First-principles data

At the rev-vdW-DF2 level, one I atom filling a single Ni vacancy 3.3 Å beneath the Ni/Si-terminated (010) facet of NiSi (lattice parameters b < a < c) (remark: metastable, as a structure with a displaced host atom lies over 1 eV lower) shows a Δz of I from the topmost clean-surface atoms (positive outward) of -2.96 Å, a distance of I from the ideal lattice position of 0.63 Å, a shortest I–Ni distance of 2.42 Å, a shortest I–Si distance of 2.62 Å, a Bader net atomic charge Q(I) of -0.27 e and a Δr_max (host atoms) of 1.03 Å.